* Sr4Pb4Si3Ge (Pm): DFT-HSE06 (remark: doubtful: it includes the strain energy of another functional's geometry) alloy formation enthalpy from the Pnma parent compounds SrPbSi and SrPbGe 0.313 meV atom⁻¹